Computed values

trigonal CoAs2O6 (space group P-31m, trigonal); HSE (remark: without scattering by spins); phonon thermal conductivity along a at 300 K from the BTE with HSE06 force constants 23.48 W/(m K); HSE06 phonon thermal conductivity in the b direction at 300 K from Boltzmann transport theory 23.48 W/(m K); HSE06 lattice thermal conductivity κ_lat in the c direction at 300 K from the phonon Boltzmann equation 10.69 W/(m K); average isotopically pure lattice thermal conductivity at 300 K (BTE, HSE06) 19.24 W/(m K); lattice contribution to the thermal conductivity at 300 K, maximum over all directions (Boltzmann transport, HSE06) 23.48 W/(m K)
cubic Sr2Ta2O7 (space group Fd-3m, cubic); HSE; phonon thermal conductivity along a at 300 K from the BTE with HSE06 force constants 4.74 W/(m K); HSE06 phonon thermal conductivity in the b direction at 300 K from Boltzmann transport theory 4.74 W/(m K); HSE06 lattice thermal conductivity κ_lat in the c direction at 300 K from the phonon Boltzmann equation 4.74 W/(m K); κ-weighted median phonon MFP (HSE06, BTE, 300 K) 13.1 nm; average isotopically pure lattice thermal conductivity at 300 K (BTE, HSE06) 4.78 W/(m K); HSE06-BTE ratio of four-phonon to total scattering for heat-conducting modes at T = 300 K 14.0 %
InV3O8 (space group P1); HSE (remark: without scattering by spins); phonon thermal conductivity along a at 300 K from the BTE with HSE06 force constants 3.97 W/(m K); HSE06 phonon thermal conductivity in the b direction at 300 K from Boltzmann transport theory 3.91 W/(m K); HSE06 lattice thermal conductivity κ_lat in the c direction at 300 K from the phonon Boltzmann equation 2.73 W/(m K); average isotopically pure lattice thermal conductivity at 300 K (BTE, HSE06) 3.61 W/(m K); lattice contribution to the thermal conductivity at 300 K, maximum over all directions (Boltzmann transport, HSE06) 4.32 W/(m K)
double perovskite Sr2NdTaO6; HSE; phonon thermal conductivity along a at 300 K from the BTE with HSE06 force constants 2.30 W/(m K); HSE06 phonon thermal conductivity in the b direction at 300 K from Boltzmann transport theory 2.19 W/(m K); HSE06 lattice thermal conductivity κ_lat in the c direction at 300 K from the phonon Boltzmann equation 2.12 W/(m K); κ-weighted median phonon MFP (HSE06, BTE, 300 K) 17.0 nm; average isotopically pure lattice thermal conductivity at 300 K (BTE, HSE06) 2.27 W/(m K); HSE06-BTE ratio of four-phonon to total scattering for heat-conducting modes at T = 300 K 14.7 %